DFT results

Mg2Ni3Sn3 (P63/mcm) | DFT (r2SCAN) | states at the Fermi level per eV per atom of its element (Ni 3d) 0.41 | states at the Fermi level per eV per atom of its element (Sn 5s) 0.11 | states at the Fermi level per eV per atom of its element (Sn 5p) 0.36
rhombohedral CaIr₃Si₇ (R3̄c) | DFT (r2SCAN) | states at the Fermi level per eV per atom of its element (Ca 3d) 0.18 | states at the Fermi level per eV per atom of its element (Ir 5d) 0.17 | states at the Fermi level per eV per atom of its element (Si 3p) 0.20
tetragonal CoLa₂Sb₄ (P4̄m2) | r2SCAN+rVV10 | states at the Fermi level per eV per atom of its element (La 5d) 0.29 | states at the Fermi level per eV per atom of its element (La 4f) 0.080 | states at the Fermi level per eV per atom of its element (Co 3d) 0.66 | states at the Fermi level per eV per atom of its element (Sb 5s) 0.026 | states at the Fermi level per eV per atom of its element (Sb 5p) 0.30
cubic IrMgY₄ (F4̄3m) | DFT (r2SCAN) | states at the Fermi level per eV per atom of its element (Y 4d) 1.17 | states at the Fermi level per eV per atom of its element (Ir 5d) 0.18